Simulation summary

[transition-state theory on optB88-vdW//r2SCAN+rVV10] Pt (111), bare, reaction Hf(NMe2)4 → C8H23HfN4* + H* (by C-H scission; Hf(NMe2)4 = tetrakis(dimethylamido)hafnium) at a full inhibitor layer of trimethoxy(propyl)silane (bound by Si(nPr)(OMe)3 → SiC6H15O3* + ½ H2; 1.8 per nm²), 1.67 nm² supercell, gas pressure 10 Pa (remark: not checked against measurements; assumes that the H is carried off; with estimated vibrations): log10 of the net rate per site in s⁻¹, ignoring competing reactions (150 °C) = -0.9, log10 of the net rate per site in s⁻¹, ignoring competing reactions (250 °C) = -1.9, log10 of the net rate per site in s⁻¹, ignoring competing reactions (350 °C) = -2.6
[transition-state theory on HSE06-D3(BJ)//r2SCAN+rVV10] amorphous SiO2 with 4.1 OH per nm², reaction [C4H6O2]H* + RuO4 → [C4H6O2]ORuO2(OH)* at a full inhibitor layer of butanoic acid (bound by nPrCOOH + OH* → C4H7O2* + H2O; 3.4 per nm²), less one molecule per cell,, 1.45 nm² cell, gas at 10 Pa (remark: not checked against measurements; its electronic state is in doubt; one patch of a glass that a learned potential made; the slab has a lower form; with estimated vibrations): log10 of the net rate per site in s⁻¹, ignoring competing reactions (150 °C) = -5.8, log10 of the net rate per site in s⁻¹, ignoring competing reactions (250 °C) = -4.6, log10 of the net rate per site in s⁻¹, ignoring competing reactions (350 °C) = -3.7
[transition-state theory on r2SCAN+rVV10] W (110), bare, reaction HfCp2Cl2 → Hf(C5H5)2Cl* + Cl* (HfCp2Cl2 = dichlorobis(cyclopentadienyl)hafnium) at a full inhibitor layer of (dimethylamino)trimethylsilane (bound by SiMe3(NMe2) → SiC5H14N* + ½ H2; 2.0 per nm²), 1.48 nm² supercell, gas pressure 10 Pa (remark: not checked against measurements; a product has no bond to the surface, and might desorb; its electronic state is in doubt; the inhibitors move aside, over an unknown barrier; the product can fall back, so it assumes a further step that takes 1 s; with estimated vibrations): log10 of the net rate per site in s⁻¹, ignoring competing reactions (150 °C) = -12.6, log10 of the net rate per site in s⁻¹, ignoring competing reactions (250 °C) = -13.0, log10 of the net rate per site in s⁻¹, ignoring competing reactions (350 °C) = -13.3
[transition-state theory on HSE06-D3(BJ)//r2SCAN+rVV10] amorphous WO3 with 4.1 OH per nm² (a model of tungsten's native oxide), reaction O-H* + MoOF4 → O-MoOF3* + HF, 1.46 nm² cell, gas at 10 Pa (remark: r2SCAN+rVV10 missed its lab check on sticking probabilities; an unconfirmed saddle; an upper limit; one patch of a glass that a learned potential made; with estimated vibrations): log10 of the net rate per site in s⁻¹, ignoring competing reactions (150 °C) = 4.2, log10 of the net rate per site in s⁻¹, ignoring competing reactions (250 °C) = 3.9, log10 of the net rate per site in s⁻¹, ignoring competing reactions (350 °C) = 3.5, log10 of the net rate per site in s⁻¹, ignoring competing reactions (450 °C) = 3.2
[transition-state theory on optB88-vdW//r2SCAN+rVV10] amorphous Al2O3 with 7.2 OH per nm², reaction [C2H3O2]* + Mo(cht)(CO)3 → [C2H3O2]Mo(cht)(CO)2* + CO (Mo(cht)(CO)3 = tricarbonyl(cycloheptatriene)molybdenum) at a full inhibitor layer of acetic acid (bound by AcOH + OH* → C2H3O2* + H2O; 5.4 per nm²), less one molecule per cell,, 1.11 nm² cell, gas at 10 Pa (remark: not checked against measurements; from a constrained structure, not a true saddle; one patch of a glass that a learned potential made; the reference layer relaxed to a lower form; the slab has a lower form; with estimated vibrations): log10 of the net rate per site in s⁻¹, ignoring competing reactions (150 °C) = -11.7, log10 of the net rate per site in s⁻¹, ignoring competing reactions (250 °C) = -9.9, log10 of the net rate per site in s⁻¹, ignoring competing reactions (350 °C) = -8.6
[transition-state theory on rev-vdW-DF2//r2SCAN+rVV10] Ru (0001), bare, reaction [C4H7O]* + HfCp(NMe2)3 → NMe2* + [C4H7O]Hf(C5H5)(NMe2)2* (HfCp(NMe2)3 = (cyclopentadienyl)tris(dimethylamido)hafnium) at a full inhibitor layer of butanal (bound by butanal → C4H7O* + ½ H2; 3.8 per nm²), 1.57 nm² supercell, gas pressure 10 Pa (remark: not checked against measurements; a product has no bond to the surface, and might desorb; an unconfirmed saddle; with estimated vibrations): log10 of the net rate per site in s⁻¹, ignoring competing reactions (150 °C) = -32.4, log10 of the net rate per site in s⁻¹, ignoring competing reactions (250 °C) = -27.5, log10 of the net rate per site in s⁻¹, ignoring competing reactions (350 °C) = -24.2
[transition-state theory on HSE06-D3(BJ)//r2SCAN+rVV10] amorphous Si3N4 with 4.3 NH2 and 4.3 NH per nm², reaction N-H* + SnCl4 → N-SnCl3* + HCl, 1.16 nm² cell, gas at 10 Pa (remark: r2SCAN+rVV10 missed its lab check on sticking probabilities; its edge-sharing tetrahedra may be unusually reactive; one patch of a glass that a learned potential made; the saddle may be that of another motion; the slab has a lower form): log10 of the net rate per site in s⁻¹, ignoring competing reactions (150 °C) = 3.4, log10 of the net rate per site in s⁻¹, ignoring competing reactions (250 °C) = 4.1, log10 of the net rate per site in s⁻¹, ignoring competing reactions (350 °C) = 4.1, log10 of the net rate per site in s⁻¹, ignoring competing reactions (450 °C) = 4.1
[transition-state theory on optB88-vdW//r2SCAN+rVV10] O-covered TiN(111) (1 ML O in the sites the next N layer would occupy), 1/3 of the O carrying H, reaction O-H* + MoO2Cl2 → O-MoO2Cl* + HCl, 0.93 nm² supercell, gas pressure 10 Pa (remark: r2SCAN+rVV10 missed its lab check on sticking probabilities; crowded by its periodic images; the adsorbed molecule is an ion; the path was followed in a higher electronic state): log10 of the net rate per site in s⁻¹, ignoring competing reactions (150 °C) = 3.4, log10 of the net rate per site in s⁻¹, ignoring competing reactions (250 °C) = 3.0, log10 of the net rate per site in s⁻¹, ignoring competing reactions (350 °C) = 2.4, log10 of the net rate per site in s⁻¹, ignoring competing reactions (450 °C) = 2.0
[transition-state theory on optB88-vdW//r2SCAN+rVV10] clean NiAl(110) surface, reaction MoCl5 → MoCl4* + Cl* at a full inhibitor layer of aniline (bound by aniline → C6H6N* + ½ H2; 4.3 per nm²), 0.92 nm² supercell, gas pressure 10 Pa (remark: not checked against measurements; from a constrained structure, not a true saddle; the adsorbed precursor is ionized, so this holds only at about one per cell; the inhibitors move aside, over an unknown barrier; the product can fall back, so it assumes a further step that takes 1 s; the top may be a constrained point on the way into the layer; with estimated vibrations): log10 of the net rate per site in s⁻¹, ignoring competing reactions (250 °C) = -14.9, log10 of the net rate per site in s⁻¹, ignoring competing reactions (400 °C) = -11.7, log10 of the net rate per site in s⁻¹, ignoring competing reactions (550 °C) = -10.8
[transition-state theory on rev-vdW-DF2//r2SCAN+rVV10] H/Si(100)-(2×1) at one H per dimer atom, reaction Si-H* + RuO4 → Si-(RuO4·H)*, 1.18 nm² supercell, gas pressure 10 Pa (remark: this method missed its lab check on sticking probabilities; a lower path may exist; a lower, reacted state exists; an electron probably moves on adsorption; with estimated vibrations): log10 of the net rate per site in s⁻¹, ignoring competing reactions (150 °C) = 1.6, log10 of the net rate per site in s⁻¹, ignoring competing reactions (250 °C) = 1.4, log10 of the net rate per site in s⁻¹, ignoring competing reactions (350 °C) = 1.2, log10 of the net rate per site in s⁻¹, ignoring competing reactions (450 °C) = 1.2
[transition-state theory on optB88-vdW//r2SCAN+rVV10] amorphous TiO2 with 4.1×10¹⁴ OH/cm², reaction MoCl5 → MoCl4* + Cl* at a full inhibitor layer of acetic acid (bound by AcOH + OH* → C2H3O2* + H2O; 4.1 per nm²), 1.46 nm² supercell, gas pressure 10 Pa (remark: not checked against measurements; one patch of a glass that a learned potential made; the product can fall back, so it assumes a further step that takes 1 s; with estimated vibrations): log10 of the net rate per site in s⁻¹, ignoring competing reactions (250 °C) = -7.1, log10 of the net rate per site in s⁻¹, ignoring competing reactions (400 °C) = -8.6, log10 of the net rate per site in s⁻¹, ignoring competing reactions (550 °C) = -9.6
[transition-state theory on ωB97M-V//r2SCAN+rVV10] AlN(0001) with 3/4 ML NH2 and 1/4 ML NH3 on the top-layer Al atoms, reaction N-H* + Hf(MeCp)2Me2 → N-Hf(MeCp)2Me* + CH4 (with that N pulled off the surface in the product's settled form, so that the unit has no bond to the surface; Hf(MeCp)2Me2 = dimethylbis(methylcyclopentadienyl)hafnium), 1.00 nm² supercell, gas pressure 10 Pa (remark: r2SCAN+rVV10 missed its lab check on sticking probabilities; a product has no bond to the surface, and might desorb; the polar slab has an unscreened field; the saddle covers only part of the step): log10 of the net rate per site in s⁻¹, ignoring competing reactions (150 °C) = -19.9, log10 of the net rate per site in s⁻¹, ignoring competing reactions (250 °C) = -16.5, log10 of the net rate per site in s⁻¹, ignoring competing reactions (350 °C) = -14.2, log10 of the net rate per site in s⁻¹, ignoring competing reactions (450 °C) = -12.5
[transition-state theory on r2SCAN+rVV10] bare Co(0001), reaction [C5H14NSi]* + Hf(NMe2)4 → NMe2* + [C5H14NSi]Hf(NMe2)3* (Hf(NMe2)4 = tetrakis(dimethylamido)hafnium) at a full inhibitor layer of (dimethylamino)trimethylsilane (bound by SiMe3(NMe2) → SiC5H14N* + ½ H2; 2.0 per nm²), less one molecule per cell,, 1.47 nm² cell, gas at 10 Pa (remark: not checked against measurements; a structure isn't fully relaxed; from a constrained structure, not a true saddle; the final products' energy is unknown; with estimated vibrations): log10 of the net rate per site in s⁻¹, ignoring competing reactions (150 °C) = -18.2, log10 of the net rate per site in s⁻¹, ignoring competing reactions (250 °C) = -15.7, log10 of the net rate per site in s⁻¹, ignoring competing reactions (350 °C) = -14.0
[transition-state theory on rev-vdW-DF2//r2SCAN+rVV10] Cu (111), bare, reaction [C2F3O2]* + Hf(NMe2)4 → NMe2* + [C2F3O2]Hf(NMe2)3* (Hf(NMe2)4 = tetrakis(dimethylamido)hafnium) at a full inhibitor layer of CF3COOH (bound by CF3COOH → C2O2F3* + ½ H2; 6.1 per nm²), 1.48 nm² supercell, gas pressure 10 Pa (remark: not checked against measurements; a lower path may exist; from a constrained structure, not a true saddle; the adsorbed precursor is ionized, so this holds only at about one per cell; the final products' energy is unknown; with estimated vibrations): log10 of the net rate per site in s⁻¹, ignoring competing reactions (150 °C) = -59.9, log10 of the net rate per site in s⁻¹, ignoring competing reactions (250 °C) = -49.5, log10 of the net rate per site in s⁻¹, ignoring competing reactions (350 °C) = -42.4
[transition-state theory on HSE06-D3(BJ)//r2SCAN+rVV10] amorphous HfO2 with 6.7×10¹⁴ OH/cm², reaction O-H* + Hf(NMe2)4 → O-Hf(NMe2)3* + HNMe2 (Hf(NMe2)4 = tetrakis(dimethylamido)hafnium) at a full inhibitor layer of butylamine (bound by BuNH2 + OH* → C4H10N* + H2O; 4.2 per nm²), 1.19 nm² supercell, gas pressure 10 Pa (remark: not checked against measurements; a surface atom is drawn up, over an unknown barrier; an unconfirmed saddle; one patch of a glass that a learned potential made; with estimated vibrations): log10 of the net rate per site in s⁻¹, ignoring competing reactions (150 °C) = -28.4, log10 of the net rate per site in s⁻¹, ignoring competing reactions (250 °C) = -24.0, log10 of the net rate per site in s⁻¹, ignoring competing reactions (350 °C) = -21.0
[transition-state theory on HSE06-D3(BJ)//r2SCAN+rVV10] hydroxylated m-ZrO2(-111) with 4.5 × 10¹⁴ bridging OH/cm², reaction MoCl5 → MoCl4* + Cl* at a full inhibitor layer of aniline (bound by aniline + OH* → C6H6N* + H2O; 2.3 per nm²), 1.33 nm² supercell, gas pressure 10 Pa (remark: not checked against measurements; an unconfirmed saddle; other bonds change too; the product can fall back, so it assumes a further step that takes 1 s; with estimated vibrations): log10 of the net rate per site in s⁻¹, ignoring competing reactions (250 °C) = -4.2, log10 of the net rate per site in s⁻¹, ignoring competing reactions (400 °C) = -3.4, log10 of the net rate per site in s⁻¹, ignoring competing reactions (550 °C) = -2.9
[transition-state theory on rev-vdW-DF2//r2SCAN+rVV10] bare C54-TiSi2(001), reaction MoO2Cl2 → MoO2Cl* + Cl* at a full inhibitor layer of acetic acid (bound by AcOH → C2H3O2* + H*; 3.2 per nm²), less one molecule per cell,, 1.57 nm² cell, gas at 10 Pa (remark: not checked against measurements; its electronic state is in doubt; the product can fall back, so it assumes a further step that takes 1 s; the slab has a lower form; with estimated vibrations): log10 of the net rate per site in s⁻¹, ignoring competing reactions (250 °C) = 3.2, log10 of the net rate per site in s⁻¹, ignoring competing reactions (400 °C) = 2.5, log10 of the net rate per site in s⁻¹, ignoring competing reactions (550 °C) = 2.0
[transition-state theory on ωB97M-V//r2SCAN+rVV10] Mo native oxide, modeled as a-MoO3 with 4.1 OH/nm², reaction MoOCl4 → MoOCl3* + Cl*, 1.46 nm² supercell, gas pressure 10 Pa (remark: r2SCAN+rVV10 missed its lab check on sticking probabilities; from a constrained structure, not a true saddle; one patch of a glass that a learned potential made; the product can fall back, so it assumes a further step that takes 1 s; with estimated vibrations): log10 of the net rate per site in s⁻¹, ignoring competing reactions (150 °C) = -4.6, log10 of the net rate per site in s⁻¹, ignoring competing reactions (250 °C) = -6.4, log10 of the net rate per site in s⁻¹, ignoring competing reactions (350 °C) = -7.5, log10 of the net rate per site in s⁻¹, ignoring competing reactions (450 °C) = -8.4